Simulation summary

Q: What does ωB97M-V/SMD//B3LYP-D4 with no outer waters give for [Hf(C<sub>2</sub>H<sub>2</sub>O<sub>3</sub>)(OH)<sub>4</sub>]²⁻ in aqueous solution (distorted octahedral, singlet, ligand bound by 1 alcohol O and 1 carboxyl O; ligand, in any protonation state: glycolate)?
A: The Hf–O(ligand alcohol) Wiberg bond index is 0.65, the WBI(Hf–O_carboxyl) is 0.37, the lowest Hf–hydroxide bond order (Wiberg) is 0.66 and the maximum Hf–OH Wiberg bond index is 0.71.